First-principles data

formula; symmetry; system; functional; remark; result
pristine α-Al2O3(0001); -; gain peak (mostly the antisymmetric deformation of CH3 bonded to N) in the infrared difference spectrum (after less before, reacting groups only, field normal to the surface, 20 cm-1 line width) of the step SiMe3(NMe2) → SiMe3* + NMe2*, 1.4 nm² cell; r²SCAN+rVV10; "such values missed their lab check in r2SCAN+rVV10; the product may have lower forms"; harm. freq. 1505 cm⁻¹
H-terminated Si(100)-(2×1), one H per surface dimer atom; -; (cyclopentadienyl)trimethoxohafnium adsorbed, 1.18 nm² cell, gas at 10 Pa; transition-state theory on r²SCAN+rVV10; not checked against measurements; log10 of the equilibrium fractional coverage by the intact molecule at 250 °C, ignoring reactions -10.9
PdAl2; #225; -; TASK; not checked against measurements; ρλ at constant λ 7.92 ×10⁻¹⁶ Ω m²
free-standing ZrO2 slab (parent phase: tetragonal P42/nmc, orientation: (112), cation layers: 10); -; indexed on a 3.6 × 3.6 × 5.2 Å cell, bare; r²SCAN+rVV10; not checked against measurements; "d_1,2 (cation layers numbered from the surface, mean of both surfaces) 1.524 Å; d_2,3 (cation layers numbered from the surface, mean of both surfaces) 1.997 Å; d_3,4 (cation layers numbered from the surface, mean of both surfaces) 1.790 Å; d_4,5 (cation layers numbered from the surface, mean of both surfaces) 1.823 Å; d_5,6 (cation layers numbered from the surface, mean of both surfaces) 1.821 Å"
parkerite (Ni3Bi2S2); -; r2SCAN structure, axes c < b < a; PBEsol + Boltzmann transport with a constant relaxation time; the same calculation in r2SCAN missed its lab check on Hall coefficients for a constant mean free path; orientation-averaged normal Hall coefficient at 295 K (low field, negative for n-type conduction) 3.22 ×10⁻¹⁰ m³/C
SiMe2(NMe2)2 adsorbed on bare Ru(0001); -; coverage 0.99 per nm², intact; r²SCAN+rVV10; this method missed its lab check; E_slab+ads − E_slab − E_ads,free -2.08 eV
4H-SiC; -; barium dopant on a silicon site, 4H polytype, quasi-cubic (k) Si site, charge -2, no free-carrier scattering, 1e20 defects/cm³, 300 K, relaxation-time approximation; PBEsol (partly with r²SCAN force constants) + T-matrix and Boltzmann transport; "the same calculation in r2SCAN missed its lab check on dopants that give free carriers; the defect's scattering is probably a little low; from a small supercell, whose images affect the defect strongly"; "phonon frequency at 50% cumulative lattice thermal conductivity 5.0 THz; phonon MFP at 50% thermal conductivity accumulation 100 nm"
w-AlN with 18.8% Si and 6.25% compensating vacancies on the cation sublattice; -; stress-free, one quasi-random Al36Si9N48 cell, uniform polarization reversal through the layered hexagonal structure; r²SCAN+rVV10; -; "V/N_cation at the transition state 18.87 Å^3; c/a ratio at the transition state 1.285; theoretical Eg (at the transition state) 3.54 eV"
HF* + O* -> OH* + F* step on the Cu(111) slab; -; -; r²SCAN+rVV10//rev-vdW-DF2; not checked against measurements; reaction energy E_rxn, non-interacting separate adsorbates -1.12 eV
hydroxylated α-cristobalite SiO2(101) with 4.9 single silanols per nm²; -; "reaction O-TaCl4* + SiH4 → O-TaHCl3* + SiH3Cl (ligand swap with a co-reactant; following O-H* + TaCl5 → O-TaCl4* + HCl; the grafted Ta is bonded to one O and one OH of the surface), 1.63 nm² cell"; ωB97M-V//r²SCAN+rVV10; not checked against measurements; "Ea (relative to the adsorbed state) 1.11 eV; ETS relative to separated reactants 0.80 eV; reverse activation barrier measured from the adsorbed final state 0.64 eV; overall energy barrier including desorption (largest rise from any state to a later one) 1.11 eV"
the reaction CH3CH(CH2)CH3* → CH3CH(CH)CH3* + H* on Al/Ni-terminated NiAl(110); -; -; rev-vdW-DF2; -; "r(C···H) of the scissile bond in the transition structure 1.82 Å; rigid-slab imaginary frequency at the first-order saddle point, given as a positive number 677 cm⁻¹; transition-state net Bader charge of the adsorbate -0.90 e; ZPVE correction to the forward barrier height -0.14 eV"
product complex of the gas-phase ligand exchange Ru(CH3)Cp(CO)2 + AlH3 → RuHCp(CO)2 + AlH2(CH3); -; singlet; ωB97M-V//ωB97X-D3(BJ); not checked against measurements; ΔH_298 with respect to the isolated reactants -131.8 kJ mol⁻¹
gaseous MoCl(OMe)⁻; -; sextet, anion of: chloro(methoxo)molybdenum; ωB97X-D3(BJ); -; "r(Mo-Cl) 2.465 Å; r(Mo-O) 2.055 Å; Cl–Mo–O valence angle 173 deg"
dissociation step *Al(CH3)2Cl → *Al(CH3)Cl + *CH3 on the (111) facet of Mo; -; -; r²SCAN+rVV10//rev-vdW-DF2; this method puts whole depositions too far uphill; reaction energy E_rxn, non-interacting separate adsorbates 0.07 eV
wurtzite AlN; #186; barium dopant on an aluminum site, charge -1, no free-carrier scattering, 1e20 defects/cm³, averaged over directions; HSE06 (partly with r²SCAN force constants) + T-matrix and Boltzmann transport; "the same calculation in r2SCAN missed its lab check on dopants that give free carriers; from a small supercell, whose images affect the defect strongly"; κ_lat at room temperature with the defects modeled as pure mass disorder 133 W/m·K
a-In2O3; -; "O atom (bonded to 4 In; 2.90 Å from the defect) at interstitial H (charge +1; as a hydroxyl; nearest metals In at 2.5 Å, In at 2.6 Å, In at 2.7 Å, In at 2.8 Å and In at 3.0 Å)"; r²SCAN; "such values missed their lab check; a learned potential made the glass"; "¹⁷O quadrupole coupling C_Q (eQV_zz/h) 2.27 MHz; ηQ 0.66"